First-principles data

| compound | symmetry | case | method | remark | result |
|---|---|---|---|---|---|
| InAl₄BP₆ | P3m1, no. 156 | in the unit cell of InAl₄BAs₆ | DFT-HSE06 | - | calculated smallest direct gap 0.871 eV |
| K₂Rb₂SSe | P4mm, no. 99 | - | DFT-PBEsol | - | electron effective mass 0.30 m_e |
| RuPdP | F4̄3m, no. 216 | - | PBEsol+DMFT | - | largest lasting moment of a d shell in the paramagnet 0.083 μB; largest instantaneous moment of a d shell 1.477 μB; mass enhancement of the quasiparticles 1.138 |
| Al₆NP₅ | P3m1, no. 156 | - | DFT-PBEsol | - | lowest optical phonon at the zone centre (negative if imaginary) 61.57 cm⁻¹ |
| CaLiP | P6₃/mmc, no. 194 | - | evGW@r²SCAN | - | calculated band gap 2.97 eV |
| LaAl₂Si₂ | P3̄m1, no. 164 | - | HISS | without LO-TO splitting | highest zone-center phonon 387 cm-1 |
| BAl₃P₃Sb | Pmm2, no. 25 | - | SG4 | - | transverse speed of sound in a polycrystal 3.170 km/s; elastic Debye temperature 392.7 K |
| Mg₃Zn₄S₅Se₂ | R3m, no. 160 | - | DFT-PBEsol | - | hole mass (harmonic mean over directions) 0.644 m_e; shear modulus (Hill average) 22.52 GPa; Young's modulus (Hill average) 60.45 GPa; elastic constant C11 97.40 GPa; elastic constant C12 49.03 GPa |
| Ga2AlInP4 | Amm2 | - | DFT-HSE06 | - | lowest optical phonon at the zone centre (negative if imaginary) 68.93 cm⁻¹ |
| Y4SiSeS2 | P2/m | - | PET-OMat-S (machine-learned potential) | without LO-TO splitting | highest zone-center phonon 323 cm-1 |
| Al₅P₃As₂ | R3m, no. 160 | -2.4% equibiaxial strain in (0001) | DFT-PBEsol | without LO-TO splitting | highest zone-center phonon 472 cm-1 |
| Ta₄CuAgAl₆ | C2/m, no. 12 | - | DFT-r2SCAN | - | volume 15.9 Å³/atom |
| MgPdInSn | P3m1, no. 156 | - | PET-MAD-S 1.6 (machine-learned potential) | - | formation energy -0.35 eV/atom |
| Cu₂InAlSSe₃ | P1, no. 1 | - | r²SCAN+D3(BJ) | - | calculated band gap 0.81 eV |
| MgBe₂HgTe₄ | P4̄2m, no. 111 | - | MACE-MPA-0 (machine-learned potential) | - | shear modulus (Hill average) 20.99 GPa; Young's modulus (Hill average) 55.03 GPa; highest zone-centre vibration of the computed cell 460.0 cm⁻¹; Poisson's ratio (Hill average) 0.311; longitudinal speed of sound in a polycrystal 3.749 km/s; transverse speed of sound in a polycrystal 1.963 km/s |
| Hf₃Te₅Se | R3, no. 146 | - | rMS-RPBEl | - | density of states within about 0.2 eV of the Fermi level 0.178 states/eV per atom |